Computed values

Compound & System & Method & Remark & Result \\
\hline
clean ruthenium (0001) surface & reaction Ta(NtBu)(NMe2)3 → Ta(NMe2)3* + NtBu* (Ta(NtBu)(NMe2)3 = (tert-butylimido)tris(dimethylamido)tantalum), slab cell with a surface area of 1.01 nm² & r²SCAN+rVV10 & crowded by its periodic images & Bader charge of the reacting Ru atom at the transition state 0.17 e; Bader charge of the reacting Ta atom at the transition state 1.97 e; Bader charge of the reacting N atom at the transition state -1.11 e \\
pristine Co(0001) surface & reaction Ru(dmbd)(CO)3 → Ru(dmbd)(CO)2* + CO* (dissociative adsorption; dmbd = 2,3-dimethylbutadiene), lateral cell area of 0.84 nm² & r²SCAN+rVV10 & - & Bader charge of the reacting Ru atom at the transition state 0.61 e; Bader charge of the reacting C atom at the transition state 0.78 e \\
amorphous SiO2 with 4.1 OH per nm², carrying the product of O-H* + Ru(dmpd)2 → O-Ru(dmpd)* + Hdmpd & reaction Ru(dmpd)* + H2 → RuH* + Hdmpd, slab cell with a surface area of 1.45 nm² & r²SCAN+rVV10 & one patch of a glass that a learned potential made; the precursor's own reaction is doubtful; the slab has a lower form & Bader charge of the reacting Ru atom at the transition state 0.86 e \\
clean copper (111) surface & reaction RuO4 → RuO3* + O* at a full inhibitor layer of acetylacetone (enol) (bound by Hacac → C5H7O2* + ½ H2; 2.7 per nm²), slab cell with a surface area of 1.48 nm² & r²SCAN+rVV10 & the inhibitors move aside, over an unknown barrier & Bader charge of the reacting Ru atom at the transition state 1.52 e; Bader charge of the reacting O atom at the transition state -1.06 e \\
amorphous Al2O3 with 7.2 OH per nm² & reaction O-H* + Ru(tmm)(CO)3 → O-Ru(CO)3(tmm·H)* (Ru(tmm)(CO)3 = tricarbonyl(trimethylenemethane)ruthenium) at a full inhibitor layer of (dimethylamino)trimethylsilane (bound by SiMe3(NMe2) + H* → SiC3H9* + C2H7N; 2.7 per nm²), less one molecule per cell,, 1.11 nm² cell & r²SCAN+rVV10 & one patch of a glass that a learned potential made; the slab has a lower form & Bader charge of the reacting Ru atom at the transition state 0.95 e; Bader charge of the reacting C atom at the transition state -0.15 e \\
clean molybdenum (110) surface & reaction RuCp2 → Ru(C5H5)* + C5H5* (RuCp2 = bis(cyclopentadienyl)ruthenium), slab cell with a surface area of 1.12 nm² & r²SCAN+rVV10 & crowded by its periodic images & Bader charge of the reacting Ru atom at the transition state -0.04 e \\
a-Si$_3$N$_4$ slab terminated by NH$_2$ (4.3 nm⁻²) and NH (4.3 nm⁻²) & reaction N-H* + Ru(EtCp)(NC4H4) → N-Ru(EtCp)* + pyrrole (Ru(EtCp)(NC4H4) = (ethylcyclopentadienyl)(pyrrolyl)ruthenium) at a full inhibitor layer of acetic acid (bound by AcOH + NH2* → C2H3O2* + NH3; 4.3 per nm²), less one molecule per cell,, slab cell with a surface area of 1.16 nm² & r²SCAN+rVV10 & one patch of a glass that a learned potential made; the slab has a lower form & Bader charge of the reacting Ru atom at the transition state 0.78 e \\
bare Pt(111) & reaction Ru(tmm)(CO)3 → Ru(tmm)(CO)2* + CO* (Ru(tmm)(CO)3 = tricarbonyl(trimethylenemethane)ruthenium) at a full inhibitor layer of aniline (bound by aniline → aniline*; 1.8 per nm²), less one molecule per cell,, 1.67 nm² cell & r²SCAN+rVV10 & - & Bader charge of the reacting Ru atom at the transition state 0.69 e; Bader charge of the reacting C atom at the transition state 1.01 e \\